DFT results

r²SCAN run on Ga3SiCN3 in Pm, neutral N vacancy, N-rich conditions finished: formation energy = 4.12 eV